First-principles data

| Formula | Symmetry | Case | Functional | Remark | net magnetization [μ_B/atom] |
|---|---|---|---|---|---|
| trigonal CoPt | P-3m1 | (10-10) slab, 9.2 Å thick layer | DFT (PBEsol) | doubtful: the cells may differ in a second way, such as a distortion that only some of them made, so their differences needn't come from the stated change | 1.07 |
| Rh3Ni4 | I4/mmm | (001) surface, 12.2 Å film | DFT (PBEsol) | - | 0.71 |